DFT results

r²SCAN gives the (100) surface of zircon-type gadolinium vanadate an E_surf of 0.62 J m-2. r²SCAN gives the (221) surface of Ag3In8Ga [Pm-3m] an E_surf of 0.60 J m-2. r²SCAN predicts that the (11-20) surface of trigonal KGa5SnAsP5 [P3m1] has an E_surf of 0.82 J m-2. r²SCAN gives the (10-13) surface of Ba2Sr3P3H [P63cm] (remark: perhaps lowered by a distortion) an E_surf of 0.56 J m-2. r²SCAN gives the (102) surface of orthorhombic ordered CaLaAgSe1.5S1.5 [Pmn21] an E_surf of 0.67 J m-2. r2SCAN+rVV10 gives the (01-13) surface of Ca2PtInGaAs3 [P3m1] an E_surf of 0.91 J m-2. r²SCAN gives the (10-11) surface of hcp aluminum an E_surf of 0.94 J m-2. When Al (Fm-3m) is measured, the mean surface energy is 0.98 J/m² (solid-vapor surface). r2SCAN+rVV10 predicts that the (11-1) surface of monoclinic LaInBiSb [C2/m] (remark: perhaps lowered by a distortion) has an E_surf of 0.73 J m-2. r2SCAN+rVV10 gives the (100) surface of orthorhombic AgSi2P3 [Imm2] an E_surf of 0.86 J m-2. GGA-PBEsol gives the (10-10) surface of trigonal MoTe3O9 [P31c] an E_surf of 0.42 J m-2. r²SCAN gives the (210) surface of cubic PbIn8O8 [Fm-3m] an E_surf of 0.31 J m-2. r²SCAN gives the (111) surface of tetragonal PdZn3 [I4/mmm] an E_surf of 1.27 J m-2.